{"compound": "GaPO4 (gallium phosphate)", "space_group": "I-4, No. 82", "method": "HSE06 hybrid DFT", "magnetization M [μ_B/atom]": 0.0}
{"compound": "InS (indium monosulfide)", "space_group": "C2/m, No. 12", "method": "rev-vdW-DF2", "magnetization M [μ_B/atom]": 0.0}
{"compound": "Ba2MgMoO6", "space_group": "Fm-3m", "method": "r²SCAN+rVV10", "magnetization M [μ_B/atom]": 0.0}
{"compound": "stannite copper cadmium germanium selenide", "method": "HSE06 hybrid DFT", "magnetization M [μ_B/atom]": 0.0}
{"compound": "NaBa2Cr4P4", "space_group": "I4mm, No. 107", "method": "r²SCAN+rVV10", "magnetization M [μ_B/atom]": 0.0}
{"compound": "CaHfTeO6", "space_group": "P312, No. 149", "method": "r²SCAN+rVV10", "magnetization M [μ_B/atom]": 0.0}
{"compound": "Mg7Be15In2Te24", "space_group": "P1, No. 1", "method": "HSEsol", "magnetization M [μ_B/atom]": 0.0}
{"compound": "Mo3Co2Au3", "space_group": "P2/m, No. 10", "method": "r2SCAN meta-GGA", "magnetization M [μ_B/atom]": 0.0}
{"compound": "Ba2Ti6O13", "space_group": "C2/m, No. 12", "method": "r²SCAN+U+rVV10", "magnetization M [μ_B/atom]": 0.0}
{"compound": "GaAl2As3", "space_group": "Cc, No. 9", "method": "r²SCAN+rVV10", "magnetization M [μ_B/atom]": 0.0}
{"compound": "K4Mg2OSe3", "space_group": "Cm, No. 8", "method": "r2SCAN meta-GGA", "magnetization M [μ_B/atom]": 0.0}
{"compound": "RbB4CN3", "space_group": "Pccn", "method": "r2SCAN meta-GGA", "magnetization M [μ_B/atom]": 0.0}